1. NaLiH2 (R-3m): r²SCAN+U ΔSCF, scaled to measurement energy of the first 4f → 5d absorption band of Eu²⁺ 1.90 eV, Eu²⁺ 5d–4f emission energy 1.52 eV
2. MgLiNaS$_2$ (P3m1, #156): r²SCAN+U ΔSCF, scaled to measurement energy of the first 4f → 5d absorption band of Eu²⁺ 2.52 eV, Eu²⁺ 5d–4f emission energy 2.32 eV
3. CaKP (Pnma, #62): r²SCAN+U ΔSCF, scaled to measurement energy of the first 4f → 5d absorption band of Eu²⁺ 2.14 eV, Eu²⁺ 5d–4f emission energy 1.84 eV